Computed values

With r2SCAN-D4//ωB97X-D3(BJ), we obtain for the RuF4 + CH3F abstraction channel of the gas-phase RuF5 + CH3 reaction (remark: the same calculation in ωB97M-V missed its lab check on activation energies) an activation enthalpy at 298 K (from separated reactants, quintet path) of -20.5 kJ/mol. With PW6B95-D3(BJ)//ωB97X-D3(BJ), we obtain for the reaction of WBr4F with HF to form WBr3F2 and HBr in the gas phase (remark: the same calculation in ωB97M-V missed its lab check on activation energies; strong spin-orbit coupling is left out) an enthalpy barrier at 298 K with respect to the free reactants on the doublet potential energy surface of 10.3 kJ/mol. With ωB97M-V//ωB97X-D3(BJ), we obtain for the gas-phase reaction HfCp2Cl2 + cyclo[OSiH2OSiH2OSiH2] → Hf(OSiH2OSiH2OSiH2(cyclo[CHCHCHCHCH]))CpCl2 (second reactant: a molecular model of a siloxane ring of three Si; surface modeled: silica) (remark: not checked against measurements; another of the model's groups binds in the highest saddle, which may lie too low) a Δ‡H at 298 K (singlet PES, referenced to separated reactants) of 146.6 kJ/mol. With r2SCAN-D4//ωB97X-D3(BJ), we obtain for the reaction of Hf(CH3O)2(NH2)2 with NH3 to form Hf(CH3O)(NH2)3 and CH3OH in the gas phase (remark: the same calculation in ωB97M-V missed its lab check on activation energies; the saddle lies below the separated products) a Δ‡H at 298 K (singlet PES, referenced to separated reactants) of 11.6 kJ/mol. Calculations on the vapor-phase conversion of MoF6 and GeH4 into MoHF5 and GeH3F by exchange of ligands with PW6B95-D3(BJ)//ωB97X-D3(BJ) (remark: not checked against measurements) yield a Δ‡H at 298 K (singlet PES, referenced to separated reactants) of 102.7 kJ/mol. With r2SCAN-D4//ωB97X-D3(BJ), we obtain for the reaction of Ta(NH2)2Br3 with NH3 to form Ta(NH2)3Br2 and HBr in the gas phase (remark: the same calculation in ωB97M-V missed its lab check on activation energies; the saddle lies below the separated products) a Δ‡H at 298 K (singlet PES, referenced to separated reactants) of 15.6 kJ/mol. With CCSD(T)//ωB97X-D3(BJ), we obtain for the gas-phase addition of HF to MoO2Cl2 to form MoO(OH)Cl2F (remark: not checked against measurements; its basis overbinds saddles with such heavy atoms, so the barrier is probably too low) a Δ‡H at 298 K (singlet PES, referenced to separated reactants) of 67.6 kJ/mol. With PBE0-D3(BJ)//ωB97X-D3(BJ), we obtain for the gas-phase protolysis TaH3Cp2 + CH3C(O)OH → TaH3(CH3C(O)O)Cp + CpH (remark: the same calculation in ωB97M-V missed its lab check on activation energies; part of the path wasn't followed, so the barrier may be higher) a Δ‡H at 298 K (singlet PES, referenced to separated reactants) of 144.2 kJ/mol. Calculations on the gas-phase reaction between Ga(C2H5)3 and atomic Br yielding Ga(CH3CH)(C2H5)2 and HBr by abstraction with r2SCAN-D4//ωB97X-D3(BJ) (remark: the same calculation in ωB97M-V missed its lab check on activation energies; the saddle lies below the separated products; a lower saddle may exist) yield an enthalpy barrier at 298 K with respect to the free reactants on the doublet potential energy surface of -8.2 kJ/mol. With PW6B95-D3(BJ)//ωB97X-D3(BJ), we obtain for the gas-phase protolysis InF3 + PH3 → In(PH2)F2 + HF (remark: the same calculation in ωB97M-V missed its lab check on activation energies) a Δ‡H at 298 K (singlet PES, referenced to separated reactants) of 5.6 kJ/mol. With CCSD(T)//ωB97X-D3(BJ), we obtain for the gas-phase protolysis Ti(CH3O)2Cl2 + CH3OH → Ti(CH3O)3Cl + HCl (remark: the same calculation in ωB97M-V missed its lab check on activation energies; the saddle lies below the separated products; its basis overbinds saddles with such heavy atoms, so the barrier is probably too low) a Δ‡H at 298 K (singlet PES, referenced to separated reactants) of 7.1 kJ/mol. With ωB97M-V//ωB97X-D3(BJ), we obtain for the gas-phase abstraction ScCp2Cl + SiH3 → ScCp2 + SiH3Cl (remark: this method missed its lab check on activation energies; the saddle lies below the separated products) an enthalpy barrier at 298 K with respect to the free reactants on the doublet potential energy surface of -26.3 kJ/mol. Calculations on the gas-phase reaction Ni(CH2CHCH2)Cp + SiCl(CH3)3 → NiCpCl + Si(CH2CHCH2)(CH3)3 with PW6B95-D3(BJ)//ωB97X-D3(BJ) (remark: not checked against measurements) yield a ΔH‡ (298 K, triplet path, vs. separated reactants) of 133.1 kJ/mol. With PW6B95-D3(BJ)//ωB97X-D3(BJ), we obtain for the reaction of Pt(CH3)(OH)(CO)2 with H2O to form Pt(OH)2(CO)2 and CH4 in the gas phase (remark: the same calculation in ωB97M-V missed its lab check on activation energies) a Δ‡H at 298 K (singlet PES, referenced to separated reactants) of 206.9 kJ/mol. With ωB97M-V//ωB97X-D3(BJ) (ωB97X-V for some structures), we obtain for the vapor-phase conversion of MoF5 and SiH2Cl2 into MoHF4 and SiHCl2F by exchange of ligands (remark: not checked against measurements) an enthalpy barrier at 298 K with respect to the free reactants on the doublet potential energy surface of 34.2 kJ/mol. With ωB97M-V//ωB97X-D3(BJ), we obtain for the gas-phase reaction of Al(N(CH3)2)3 with atomic hydrogen to form Al(CH3NCH2)(N(CH3)2)2 and H2 (remark: this method missed its lab check on activation energies) an enthalpy barrier at 298 K with respect to the free reactants on the doublet potential energy surface of 10.8 kJ/mol. With r2SCAN-D4//ωB97X-D3(BJ), we obtain for the gas-phase addition Mo((CH3)3CN)2Cl2 + H2O → Mo((CH3)3CNH)((CH3)3CN)(OH)Cl2 (remark: not checked against measurements) a Δ‡H at 298 K (singlet PES, referenced to separated reactants) of 31.9 kJ/mol. Calculations on the reaction of WBr4I with HI to form WBr3I2 and HBr in the gas phase with r2SCAN-D4//ωB97X-D3(BJ) (remark: the same calculation in ωB97M-V missed its lab check on activation energies; strong spin-orbit coupling is left out) yield an enthalpy barrier at 298 K with respect to the free reactants on the doublet potential energy surface of 7.8 kJ/mol. With PBE0-D3(BJ)//ωB97X-D3(BJ), we obtain for SiH(CH3)2(N(CH3)2) + AlH3 → SiH2(CH3)(N(CH3)2) + AlH2(CH3) (gas phase, ligand exchange) (remark: not checked against measurements) a Δ‡H at 298 K (singlet PES, referenced to separated reactants) of 38.0 kJ/mol. Calculations on the reaction of Al(CH3)(NH2)2 with NH3 to form Al(NH2)3 and CH4 in the gas phase with r2SCAN-D4//ωB97X-D3(BJ) (remark: the same calculation in ωB97M-V missed its lab check on activation energies) yield a Δ‡H at 298 K (singlet PES, referenced to separated reactants) of 28.8 kJ/mol. With PBE0-D3(BJ)//ωB97X-D3(BJ), we obtain for the reaction of WO(CH3O)2Cl2 with CH3OH to form WO(CH3O)3Cl and HCl in the gas phase (remark: the same calculation in ωB97M-V missed its lab check on activation energies; the saddle lies below the separated products) a Δ‡H at 298 K (singlet PES, referenced to separated reactants) of -10.8 kJ/mol. Calculations on the reaction of SiH3N(CH3)2 with PH3 to form CH3N(CH3)SiH2PH2 and H2 in the gas phase with PW6B95-D3(BJ)//ωB97X-D3(BJ) (remark: the same calculation in ωB97M-V missed its lab check on activation energies) yield a Δ‡H at 298 K (singlet PES, referenced to separated reactants) of 198.7 kJ/mol. With CCSD(T)//ωB97X-D3(BJ), we obtain for the reaction of Hf(NH2)I3 with NH3 to form Hf(NH2)2I2 and HI in the gas phase (remark: the same calculation in ωB97M-V missed its lab check on activation energies; the saddle lies below the separated products; its basis overbinds saddles with such heavy atoms, so the barrier is probably too low) a Δ‡H at 298 K (singlet PES, referenced to separated reactants) of 61.6 kJ/mol. Calculations on the homogeneous gas-phase step Rh(Me-amd)(CO)2 + CH3 ⟶ Rh(CH3NC(CH2)NCH3)(CO)2 + CH4, with Me-amd = N,N'-dimethylacetamidinate (Me-amd: N,N'-dimethylacetamidinate) with ωB97M-V//ωB97X-D3(BJ) (remark: this method missed its lab check on activation energies) yield an enthalpy barrier at 298 K with respect to the free reactants on the doublet potential energy surface of 40.1 kJ/mol.